First-principles data

ZnSnAsP [I2_12_12_1, orthorhombic] was studied in HSE06, where its calculated smallest direct band-gap energy E_g,dir equals 1.14 eV, its calculated band gap with SOC equals 1.07 eV, its calculated density equals 5.00 g/cm^3 and its E_hull (compound itself excluded from the hull) equals 5 meV atom⁻¹.
Within r2SCAN+rVV10, FeGe8As7Te20 [Cm, monoclinic] is found to have a maximum local moment m_max of 3.57 Bohr magnetons, a μ_0M of 0.00 T and a FM stabilisation energy against the most favourable competing order of -17 meV per magnetic atom.
Ag2CdSnSe3S [Pc, monoclinic] was studied in HSE06, where its calculated VBM–CBM gap equals 1.20 eV.
Within r2SCAN, Y4Ir2Pb5 [P2/m, monoclinic] is found to have a magnetic moment of 0.00 μB/atom.
Within r2SCAN+rVV10, CaTlBi2 [P4/mmm, tetragonal] is found to have a magnetic moment of 0.00 μB/atom.
Within r2SCAN, SrAcRh [Pmmn, orthorhombic] is found to have a calculated VBM–CBM gap of 0.00 eV.
Within r2SCAN+rVV10, YbAuSi [Imm2, orthorhombic] is found to have a shear modulus of 55 GPa and a modulus of elasticity in tension of 140 GPa.
Within r2SCAN, MnIr2 [I4_1/amd, tetragonal] is found to have a mean energy for a set of vacant lattice sites of 2.07 eV.
Within PBEsol, Ta5W [C2/m, monoclinic] is found to have a shear modulus of 75 GPa and a modulus of elasticity in tension of 203 GPa.
The (0 0 1) facet of Ba3Hf2O7 [I4/mmm, tetragonal] was studied in the study of adsorption in HSE06 (starting from r2SCAN's structures), where its HSE06 ΔE_ads(F) equals 0.932 eV.
Bi7Ga16WS32 [I4] was studied in r2SCAN, where its calculated density equals 4.57 g/cm^3, its E_hull (compound itself excluded from the hull) equals 54 meV atom⁻¹ and its energy of cohesion equals 3.60 eV/atom.
The (2 1 0) facet of alpha-ZrW2O8 was studied in band alignment in G0W0 (on r2SCAN's bands) (remark: a learned potential puts a cut that couldn't be used 0.22 J/m² lower), where its IP (G0W0) equals 9.81 eV and its G0W0 electron affinity of the most stable surface equals 3.80 eV.
Within the study of a defect (r2SCAN, against HSE06's band edges, with one trapped carrier's self-interaction removed), interstitial Na in BiNbO4 [P-1] is found to have a formation energy of the defect with the Fermi level at mid-gap, under growth conditions that favour it of 1.14 eV and an interstitial formation energy at mid-gap (elemental reference) of -1.08 eV.
Within r2SCAN, SnRe2O8 [P-3m1, trigonal] is found to have a calculated VBM–CBM gap of 3.24 eV.
Cu6SnWS8 [P-4m2, tetragonal] was studied in r2SCAN, where its magnetic moment equals 0.00 μB/atom.
Within r2SCAN, CdIr2O6 [P-31m, trigonal] is found to have an elongation of the equilibrium crystal habit of 1, a flatness of the Wulff construction of 2.01, a fraction of the Wulff shape covered by the predominant {hkl} family of 44 %, a mean specific surface energy of the Wulff polyhedron of 0.98 J/m2, a formation energy ΔE_f for a 5 nm crystallite of -0.790 eV/atom and a contribution of {0001} to the surface area of the equilibrium crystal shape (ECS) of 9.4 %.
Within r2SCAN, the (1 2 3) facet of Mn5Co6Ga [Immm, orthorhombic] is found to have a specific surface energy of 2.32 J/m2.
The (1 1 3) facet of WGe2 [Pnma, orthorhombic] was studied in RPBE, where its E_vac − E_F equals 4.31 eV.
Within r2SCAN+rVV10, MgCd2Te3 [Cc] is found to have a cell volume per atom of 34.2 A^3/atom.
The (11-26) facet of Ca2YBiO6 [R3, rhombohedral] was studied in r2SCAN, where its specific surface energy equals 1.26 J/m2.
Within r2SCAN+U, FeAs3O9 [Cc, monoclinic] is found to have a bulk modulus of 49 GPa.
A neutral scandium vacancy defect in YScSe2 [R3m, rhombohedral] was studied in r2SCAN+rVV10, where its net moment change per monovacancy (ΔM_vac) equals 1.3 Bohr magnetons.
Ca16Bi31SbO64 [Cm, monoclinic] was studied in r2SCAN+rVV10, where its calculated density equals 7.26 g/cm^3 and its energy of cohesion equals 4.57 eV/atom.
Within r2SCAN, Ba3Nb4O12 [Im-3m, cubic] is found to have a calculated density of 6.09 g/cm^3, an E_hull (compound itself excluded from the hull) of 11 meV atom⁻¹, an energy of cohesion of 6.58 eV/atom and a DOS at E_F of 0.20 per eV per atom.